hybrid DFT (HSE06) run on V_O with 2 added H near the m-HfO2(001)/a-SiO2 interface, 6.2 Å into the amorphous SiO2 from interface 1 (remark: one site in one model; shallow levels aren't counted; the passivant doesn't stay bonded at the defect; includes a wider rearrangement of the stack) finished: favored charge state at E_F = E_V of monoclinic HfO2 = 4 e, stable charge with the Fermi level at the CBM of monoclinic HfO2 = 0.00 e